At the r2SCAN level, FeSbTe in P2/m, #10 shows a magnetic moment of 0.06 μB/atom.